Simulation summary

Ni3Sn4 (C2/m) by r2SCAN => total magnetic moment per atom 0.00 μB per atom
Bi2MnTe4 (R-3m) by r2SCAN+rVV10 => total magnetic moment per atom 0.00 μB per atom
C2 Pb1 Zr4 (Cmcm, No. 63) by r2SCAN+rVV10 => total magnetic moment per atom 0.00 μB per atom
Zr4Os7Ge6 (Im-3m) by r2SCAN => total magnetic moment per atom 0.00 μB per atom
V6GaSn (Pm-3) by r2SCAN => total magnetic moment per atom 0.00 μB per atom
CsSm5Te8 (C2/m) by r2SCAN+rVV10 (remark: 4f moments left out) => total magnetic moment per atom 0.00 μB per atom
KHC5O4S2 (P21/c) by r2SCAN => total magnetic moment per atom 0.00 μB per atom
In3 Rh2 Ti3 (P-62m, No. 189) by r2SCAN => total magnetic moment per atom 0.00 μB per atom
Ca1 O5 Si1 V1 (C2/c, No. 15) by HSE06 => total magnetic moment per atom 0.00 μB per atom
Co2 Ni3 Th1 (P6/mmm, No. 191) by r2SCAN => total magnetic moment per atom 0.59 μB per atom
Au1 Pb3 Rb1 (I4mm, No. 107) by r2SCAN+rVV10 => total magnetic moment per atom 0.00 μB per atom
ZrSe3 (P21/m) by optB86b-vdW => total magnetic moment per atom 0.00 μB per atom
Ti2VO5 (Cc) by r2SCAN+U => total magnetic moment per atom 0.00 μB per atom
Ni3 Si4 (R-3m, No. 166) by r2SCAN => total magnetic moment per atom 0.00 μB per atom
Au1 B4 C16 N16 Zn1 (C2/m, No. 12) by r2SCAN+rVV10 => total magnetic moment per atom 0.00 μB per atom
Bi1 Nb8 Rh23 (P4/mmm, No. 123) by r2SCAN => total magnetic moment per atom 0.00 μB per atom
Ge4 O10 Zr1 (P-1, No. 2) by HSE06 => total magnetic moment per atom 0.00 μB per atom
Cu1 Pr3 Si3 (Imm2, No. 44) by PBEsol (remark: 4f moments left out) => total magnetic moment per atom 0.00 μB per atom
Hf2Si (I4/mcm) by r2SCAN => total magnetic moment per atom 0.00 μB per atom
B6 Ba2 O12 Pb1 (R-3c, No. 167) by r2SCAN+rVV10 => total magnetic moment per atom 0.00 μB per atom
P6 Si2 Sr5 (Pbam, No. 55) by r2SCAN => total magnetic moment per atom 0.00 μB per atom
perovskite DyVO3 by r2SCAN+U (remark: 4f moments left out) => total magnetic moment per atom 0.00 μB per atom
Y2Ir2Al (Immm) by r2SCAN => total magnetic moment per atom 0.00 μB per atom
Bi1 Cu1 P2 Se6 (R-3, No. 148) by r2SCAN+rVV10 => total magnetic moment per atom 0.00 μB per atom
Ag2 Cd1 Ge1 Te4 (I-4, No. 82) by r2SCAN => total magnetic moment per atom 0.00 μB per atom
Mg15 Nb32 O96 Sn1 (C2, No. 5) by r2SCAN => total magnetic moment per atom 0.00 μB per atom
Sc18Mo2SeO36 (P-3) by r2SCANh => total magnetic moment per atom 0.00 μB per atom
K7Ca8Bi8CuCl48 (P1) by HSEsol => total magnetic moment per atom 0.00 μB per atom
Ag1 Al1 Cd1 Te3 (I-42d, No. 122) by r2SCAN => total magnetic moment per atom 0.00 μB per atom
Bi25 Ga1 O39 (P1, No. 1) by HSE06 => total magnetic moment per atom 0.00 μB per atom
Rh4 Ru3 (I4/mmm, No. 139) by r2SCAN => total magnetic moment per atom 0.00 μB per atom
As1 Si1 Te2 Zr2 (P-4m2, No. 115) by r2SCAN+rVV10 => total magnetic moment per atom 0.00 μB per atom